DFT results

Task: estimate the PBEsol result for monoclinic AlAuSb₄O₁₂ in P2/m (remark: doubtful).
Answer: density of states within about 0.4 eV of the Fermi level 0.099 states/eV per atom

Q: What does PBEsol give for Co₇Mo₆ mu phase ((0001) plane strained biaxially by +1.6%)?
A: The density of states within about 0.4 eV of the Fermi level is 1.201 states/eV per atom, the spin polarisation near the Fermi level is -6.12 %, the largest spin moment on one atom is 1.102 μB and the mean in-plane stress, positive in tension is 8.723 GPa.